DFT results

| Formula | System | Theory | Remark | Log10 of the uptake rate on Mo(110) over that on dried SiO2 (150 °C) | Log10 of the uptake rate on Mo(110) over that on dried SiO2 (250 °C) | Log10 of the uptake rate on Mo(110) over that on dried SiO2 (350 °C) |
|---|---|---|---|---|---|---|
| bare Mo(110) versus dried amorphous SiO2, with strained, exposed Si and 1.4 free OH per nm² | initial uptake of Mo(CO)6 with no inhibitor, precursor at 10 Pa | transition-state theory on r2SCAN+rVV10 (no better than guessing on published processes) | this method missed its lab check on sticking probabilities; first steps on ideal surfaces, not a film's selectivity; one patch of a glass that a learned potential made; the slab has a lower form; this approach missed its lab check on selectivity; uptake on Mo(110) may be too high | 12.7 | 11.0 | 9.8 |